LDA predicts that tetragonal Ti2Cu3 (space group I4/mmm, no. 139) has a magnetic moment per atom of 0.00 μ_B/atom.
HSE06 predicts that monoclinic BaAu4As2 (100) (space group C2/m, no. 12) (8.0-Å-thick slab) has a calculated energy band gap of 0.00 eV.
r²SCAN predicts that a neutral vacancy on the K sublattice (V_K) in tetragonal KLiZnTe2 (space group I-4m2, no. 119) (25 atoms per supercell, pure elements as reference) has a ΔE_f of 3.10 eV.
r²SCAN+SOC gives Cd on the vanadium site (Cd_V) in A15 V3Au (space group Pm-3n, no. 223) (1 out of 24) a mean density of states in a window of roughly ±0.4 eV centred on E_F of 1.217 states/eV per atom.
HSE06 gives Si on the Ge site (Si_Ge) in trigonal GeSb4Se4 (space group P-3m1, no. 164) (1 out of 4) a calculated HOMO-LUMO gap of 0.034 eV.
r²SCAN gives the (11-20) surface of ZnSnSbBi (space group R3m) (4.5 Å film) an EA of 4.14 eV.
vdW-DF-cx gives neutral interstitial F (F_i) in tetragonal Cs2IrFCl5 (space group I4mm, no. 107) (36-atom simulation cell) a mean density of states in a window of roughly ±0.4 eV centred on E_F of 0.606 states/eV per atom, an electron spin polarization in an energy window around E_F of -27.01 %, a net spin magnetisation per cell of 2.983 Bohr magnetons and a largest atomic spin magnetic moment of 0.645 Bohr magnetons.
HSE06 gives a neutral vacancy on the Al sublattice (V_Al) in tetragonal YTaAl (space group P4/nmm, no. 129) (24 atoms per supercell, pure elements as reference) (remark: doubtful: it includes the strain energy of another functional's geometry) a ΔE_f of 2.75 eV.
LDA predicts that Sr2Ni3 (space group Cmce) has a calculated energy band gap of 0.00 eV.
HSE06 predicts that Ti on the Ta site (Ti_Ta) in CrB-type TaB (1 out of 14) has a substitution energy of -0.36 eV.
r²SCAN predicts that monoclinic ordered Al0.625In0.125Ga0.25P0.25As0.75 (space group Cm, no. 8) has a V/N of 22.9 Å³/atom.
LAK predicts that tetragonal ordered PbS0.5Se0.5 (110) (space group I4_1/amd, no. 141) (6.4-Å-thick slab) (remark: doubtful: it includes the strain energy of another functional's geometry) has a γ_surf of 0.58 J/m^2.
r²SCAN+SOC gives orthorhombic Hf5Zn (010) (space group Cmmm, no. 65) (6.5-Å-thick slab) a mean density of states in a window of roughly ±0.2 eV centred on E_F of 1.810 states/eV per atom.
r²SCAN gives a neutral Mg antisite on the Pd site (Mg_Pd) in tetragonal Mg5Pd (space group P4/mmm, no. 123) (24-atom cell, Pd-rich growth conditions) a ΔE_f of 2.14 eV.
PBEsol predicts that MgScTi4Co6 (space group I4/mmm) has a calculated energy band gap of 0.00 eV.
HSE06 predicts that a neutral vacancy on the Si sublattice (V_Si) in tetragonal CaRhNiSi2 (space group I-4m2, no. 119) (25 atoms per supercell, pure elements as reference) (remark: doubtful: it includes the strain energy of another functional's geometry) has a ΔE_f of 2.49 eV.
r²SCAN predicts that tetragonal Ca2RhN2 (space group I4/mmm, no. 139) has a calculated energy band gap of 0.00 eV.
r²SCAN+D3(BJ) predicts that rhombohedral IrSF (space group R3m, no. 160) has a unit cell dimension a of 3.342 Å and a c of 14.71 Å.
HSE06 gives SnGe4 (space group Cm) a mean density of states in a window of roughly ±0.4 eV centred on E_F of 0.017 states/eV per atom.
BEEF-vdW gives Au on the Ti site (Au_Ti) in MoSi2-type Ti2Pd (1 out of 18) a mean density of states in a window of roughly ±0.4 eV centred on E_F of 0.969 states/eV per atom.
r²SCAN predicts that GaAl3Sb4 (space group Pmm2) has a unit cell dimension a of 4.361 Å, a lattice parameter b of 8.722 Å and a c of 6.166 Å.
PBEsol predicts that a neutral Pd antisite on the Zn site (Pd_Zn) (next to 1 Pd, 9 Zn and 2 Zr) in triclinic ZrPdZn11 (space group P-1, no. 2) (26-atom simulation cell) has a mean density of states in a window of roughly ±0.4 eV centred on E_F of 0.343 states/eV per atom.
HSE06 gives monoclinic ordered CdSiSb1.5As0.5 (space group C2, no. 5) a mean separation ⟨d⟩ between arsenic and its 4 closest neighbors of 2.530 Å and a mean separation ⟨d⟩ between antimony and its 4 closest neighbors of 2.697 Å.
HSE06@PBE predicts that orthorhombic ordered Ga0.8Al0.2As (100) (space group Imm2, no. 44) (6.0-Å-thick slab) has an IP of 5.48 eV.
r²SCAN+SOC predicts that a neutral Pd vacancy (12-fold site) in Pd6SnSb2 (space group P-62m) (27-atom cell, from the pure elements) (remark: doubtful: it includes the strain energy of another functional's geometry) has a ΔE_f of 0.88 eV.
PET-OMat-S (machine-learned potential) predicts that Te on the Se site (Te_Se) (site 2 of 2) in monoclinic ordered Ba2SeI0.5Br0.5 (space group P2/m, no. 10) (1 out of 8) has a substitution energy of 0.64 eV.
PBEsol predicts that monoclinic Ti2TaSi4Ge2 (space group C2, no. 5) has a polycrystalline longitudinal elastic wave velocity v_l of 7.010 km/s, a v_t (polycrystal) of 4.392 km/s and a Θ_D (elastic) of 590.7 K.
LDA+U+SOC gives hexagonal DyAgSn (10-10) (space group P6_3mc, no. 186) (4.1-Å-thick slab) (remark: doubtful) a mean density of states in a window of roughly ±0.2 eV centred on E_F of 1.288 states/eV per atom.
PBEsol predicts that monoclinic Fe16IrAu (space group C2/m, no. 12) has a calculated energy band gap of 0.00 eV.
HSE06 gives Zn on the Cu site (Zn_Cu) (site 2 of 3) in monoclinic Co2NiCu3Al6 (space group Cm, no. 8) (1 out of 9) (remark: doubtful) a substitution energy of 0.89 eV.
PBEsol gives a (100) film of TiPt5 (about 10 Å thick, with Cu for the outermost Pt) a ⟨d_NN⟩ of 2.567 Å, a thickness excluding van der Waals radii of 7.329 Å and a nearest-neighbour distance from a substitution site to the rest of the slab of 2.522 Å.
r²SCAN+D3(BJ) predicts that a sheet of monoclinic RhTeBr (space group C2/m, no. 12) (2-layer-thick film) has a directional harmonic mean hole mass ⟨1/m_h*⟩⁻¹ of 1.533 m_0.